II-Ni4Nb2O9 by r2SCAN+U -> ω_max 865 cm^-1, highest longitudinal-optic mode frequency at the Brillouin zone centre 865 cm^-1, average phonon wavenumber 360 cm^-1, Debye characteristic temperature from the first moment of the phonon spectrum 691 K, maximum phonon gap width Δω_max 19 cm^-1, zero-point energy 67.0 meV atom⁻¹
HfGeS (P4/nmm) by r2SCAN (remark: may be too low, without LO-TO splitting) -> ω_max 321 cm^-1
RbIn3S5 (P2/m) by r2SCAN+rVV10 -> ω_max 353 cm^-1, highest longitudinal-optic mode frequency at the Brillouin zone centre 353 cm^-1, average phonon wavenumber 174 cm^-1, Debye characteristic temperature from the first moment of the phonon spectrum 334 K, maximum phonon gap width Δω_max 0 cm^-1, zero-point energy 32.4 meV atom⁻¹
ZrS2 (R-3m) by r2SCAN+rVV10 -> ω_max 352 cm^-1, highest longitudinal-optic mode frequency at the Brillouin zone centre 349 cm^-1, average phonon wavenumber 218 cm^-1, Debye characteristic temperature from the first moment of the phonon spectrum 417 K, maximum phonon gap width Δω_max 0 cm^-1, zero-point energy 40.5 meV atom⁻¹
PdSeO3 (C2/m) by r2SCAN+rVV10 -> ω_max 832 cm^-1, highest longitudinal-optic mode frequency at the Brillouin zone centre 830 cm^-1, average phonon wavenumber 361 cm^-1, Debye characteristic temperature from the first moment of the phonon spectrum 693 K, maximum phonon gap width Δω_max 70 cm^-1, zero-point energy 67.2 meV atom⁻¹
Eu2BrClF2 (P4mm) by r2SCAN -> ω_max 359 cm^-1, highest longitudinal-optic mode frequency at the Brillouin zone centre 359 cm^-1, average phonon wavenumber 158 cm^-1, Debye characteristic temperature from the first moment of the phonon spectrum 304 K, maximum phonon gap width Δω_max 18 cm^-1, zero-point energy 29.4 meV atom⁻¹
LiLuSiO4 (Pnma) by r2SCAN -> ω_max 1077 cm^-1, highest longitudinal-optic mode frequency at the Brillouin zone centre 1077 cm^-1, average phonon wavenumber 420 cm^-1, Debye characteristic temperature from the first moment of the phonon spectrum 805 K, maximum phonon gap width Δω_max 171 cm^-1, zero-point energy 78.0 meV atom⁻¹
K2PtCl4 (P4/mmm) by r2SCAN+rVV10 -> ω_max 330 cm^-1, average phonon wavenumber 155 cm^-1, Debye characteristic temperature from the first moment of the phonon spectrum 297 K, maximum phonon gap width Δω_max 93 cm^-1, zero-point energy 28.8 meV atom⁻¹, specific heat cv at 298 K 0.396 J g⁻¹ K⁻¹
NaSmGeO4 (Pnma) by r2SCAN -> ω_max 846 cm^-1, highest longitudinal-optic mode frequency at the Brillouin zone centre 846 cm^-1, average phonon wavenumber 337 cm^-1, Debye characteristic temperature from the first moment of the phonon spectrum 647 K, maximum phonon gap width Δω_max 110 cm^-1, zero-point energy 62.7 meV atom⁻¹
Ba4Ga2Te2S5 (P4/mbm) by r2SCAN+rVV10 -> ω_max 378 cm^-1, highest longitudinal-optic mode frequency at the Brillouin zone centre 378 cm^-1, average phonon wavenumber 149 cm^-1, Debye characteristic temperature from the first moment of the phonon spectrum 286 K, maximum phonon gap width Δω_max 96 cm^-1, zero-point energy 27.7 meV atom⁻¹
C15b AuBe5 by r2SCAN -> ω_max 825 cm^-1, average phonon wavenumber 403 cm^-1, Debye characteristic temperature from the first moment of the phonon spectrum 774 K, maximum phonon gap width Δω_max 127 cm^-1, zero-point energy 75.0 meV atom⁻¹, specific heat cv at 298 K 0.445 J g⁻¹ K⁻¹
BaZr(BO3)2 (R-3c) by r2SCAN -> ω_max 1400 cm^-1, highest longitudinal-optic mode frequency at the Brillouin zone centre 1400 cm^-1, average phonon wavenumber 496 cm^-1, Debye characteristic temperature from the first moment of the phonon spectrum 952 K, maximum phonon gap width Δω_max 232 cm^-1, zero-point energy 92.3 meV atom⁻¹